Calculated properties

Compound & System & Method & Remark & Result \\
\hline
Si vacancy near the interface of HfO2/SiO2 on Si0.75Ge0.25(001) strained to Si & 7.3 Å into the Si0.75Ge0.25 from interface 1, the upper (001) face of Si0.75Ge0.25 against SiO2, at a site bonded to 2 Ge + 2 Si & HISS & one site in one model; a metastable level in HSE06; not converged with the cell's size; the same calculation in HSE06 missed its lab check & thermodynamic charge transition level ε(0/-1) referenced to the Si0.75Ge0.25 valence band maximum 0.71 eV; thermodynamic charge transition level ε(-1/-2) referenced to the Si0.75Ge0.25 valence band maximum 1.06 eV \\
Ge vacancy near the SiO2/strained Si0.75Ge0.25(001) interface (in-plane lattice parameter of Si) & 0.5 Å from interface 1 on the Si0.75Ge0.25 side, at a site with 1 Ge and 3 Si nearest neighbours & HSE06 & one site in one model; one charge is only metastable; includes a wider rearrangement of the stack; a lower state of another sort isn't counted; this method missed its lab check & thermodynamic charge transition level ε(0/-2) referenced to the Si0.75Ge0.25 valence band maximum 1.57 eV; CTL (0/-2) depth below the Si0.75Ge0.25 CBM -0.65 eV; defect level (0/-2) above E_V of a-SiO2 5.31 eV; separation between the amorphous SiO2 conduction-band edge and the 0/-2 trap level, E_C − E_t 2.16 eV; thermodynamic charge transition level ε(-1/-2) referenced to the Si0.75Ge0.25 valence band maximum 1.53 eV; CTL (-1/-2) depth below the Si0.75Ge0.25 CBM -0.61 eV \\